Calculated properties

Cu in Fm-3m, Al-Co pair (Al on Cu's site and Co on Cu's site), periodic simulation cell of 108 sites
functional: RPBE on rescaled r²SCAN geometries
remark: not checked against measurements; only an order of magnitude, with no vibrational entropy
base-10 logarithm of the mass-action constant for pair formation at 100 °C (dilute solution, concentrations per host atom): 2.8
base-10 logarithm of the mass-action constant for pair formation at 400 °C (dilute solution, concentrations per host atom): 2.2

Mo in Im-3m, O-O pair (interstitial O), periodic simulation cell of 108 sites
functional: RPBE on rescaled r²SCAN geometries
remark: not checked against measurements; the interaction reaches far, so further shells and periodic images may matter; only an order of magnitude, with no vibrational entropy
base-10 logarithm of the mass-action constant for pair formation at 100 °C (dilute solution, concentrations per host atom): 12.8
base-10 logarithm of the mass-action constant for pair formation at 400 °C (dilute solution, concentrations per host atom): 7.1

Rh in Fm-3m, C-O pair (interstitial C and interstitial O), periodic simulation cell of 108 sites
functional: PBEsol on rescaled r²SCAN geometries
remark: not checked against measurements; may not be converged with the cell's size; only an order of magnitude, with no vibrational entropy
base-10 logarithm of the mass-action constant for pair formation at 100 °C (dilute solution, concentrations per host atom): 1.4
base-10 logarithm of the mass-action constant for pair formation at 400 °C (dilute solution, concentrations per host atom): 1.3

Ru in P63/mmc, Mo-H pair (Mo on Ru's site and interstitial H), 96-site supercell
functional: PBEsol on rescaled r²SCAN geometries
remark: not checked against measurements; only an order of magnitude, with no vibrational entropy
base-10 logarithm of the mass-action constant for pair formation at 100 °C (dilute solution, concentrations per host atom): 1.7
base-10 logarithm of the mass-action constant for pair formation at 400 °C (dilute solution, concentrations per host atom): 1.6

Co in Fm-3m, Mn-F pair (Mn on Co's site and F off-centre on a vacant Co site), periodic simulation cell of 108 sites
functional: RPBE on rescaled r²SCAN geometries
remark: not checked against measurements; may include binding to the vacancy beside F; only an order of magnitude, with no vibrational entropy
base-10 logarithm of the mass-action constant for pair formation at 100 °C (dilute solution, concentrations per host atom): 4.3
base-10 logarithm of the mass-action constant for pair formation at 400 °C (dilute solution, concentrations per host atom): 2.7

RuAl in Pm-3m, F-O pair (F off-centre on a vacant Ru site and interstitial O), CsCl type structure, 108-site supercell
functional: PBEsol on rescaled r²SCAN geometries
remark: not checked against measurements; may include binding to the vacancy beside F; only an order of magnitude, with no vibrational entropy
base-10 logarithm of the mass-action constant for pair formation at 100 °C (dilute solution, concentrations per host atom): 16.5
base-10 logarithm of the mass-action constant for pair formation at 400 °C (dilute solution, concentrations per host atom): 9.4